Computed values

Crystal & Symmetry & Method & Result \\
\hline
indium monotelluride & P6_3/mmc & r2SCAN+rVV10 with independent particles and HSE06's gap & high-frequency dielectric constant ε_∞ in the independent-particle approximation 9.20; spread of the absorption onset energy E_onset between polarisations 1.14 eV; photovoltaic efficiency limit for an absorber thickness of 500 nm 22.7 %; absorption coefficient at 589 nm 2.78 per μm \\
Rb6Na2Sb2S9 & P-3m1 & an independent-particle absorption spectrum (r2SCAN, shifted to HSE06's gap) & high-frequency dielectric constant ε_∞ in the independent-particle approximation 3.22; independent-particle birefringence Δn in the long-wavelength limit 0.040; long-wavelength refractive index (IPA) 1.80; calculated optical absorption edge minus bandgap 1.27 eV \\